Computed values

NH2-terminated α-cristobalite SiO2(101) (4.9 NH2/nm²), reaction N-H* + MoCl5 → N-MoCl4* + HCl, 1.63 nm² supercell
functional: HSE06-D3(BJ)//r2SCAN+rVV10
remark: not checked against measurements; the slab has a lower form; the surface is metastable, as it has a lower form
reaction energy (from the separated reactants to the separated products): -0.68 eV
reaction energy (from the separated reactants to the separated products, with the surface annealed): -1.52 eV

interstitial O in amorphous InGaZnO4 (cooled at 3 K/ps), at a site where it rests at charge 0 as a peroxide ion, with O bonded to Ga at 1.92 Å, In at 2.22 Å, and O bonded to Ga at 1.94 Å, In at 2.14 Å
functional: DD-PBE0
remark: a learned potential made the glass; not checked against measurements, and a related check on crystals missed; a single hole may be bound too weakly; one site in one model
transition level below conduction band (0/-1): 0.67 eV
transition level below conduction band (-1/-2): 1.38 eV
transition level above valence band (0/-1): 2.84 eV
transition level above valence band (-1/-2): 2.13 eV

F-covered monoclinic HfO2(-111), 18.3 F atoms/nm², reaction Hf* + 4 F* + HBr(g) → Hf vacancy + HfF3Br(g) + HF(g) at a top Hf atom (originally bonded to already come out onto the surface, 6.3 Å from its site, and has 6 F), surface: rebuilt, cell area: 1.31 nm²
functional: ωB97M-V//r2SCAN+rVV10
remark: r2SCAN+rVV10 missed its lab check on which materials etch; the surface has many rebuilt forms, and lower ones may exist; the surface is metastable, as it has a lower form
overall reaction energy per atom removed: 3.12 eV

otherwise clean Si(001)-(2×1) surface, band of the Ge-H stretch of GeH bonded to three Si (2 modes per cell) at the reacting site before the step H* + H* → H2(g) (at neighbouring atoms of two dimers in one row (Ge-H and Ge-H)), cell area 2.4 nm²
functional: DFT-PBEsol
mean length of the stretching bonds: 1.547 Å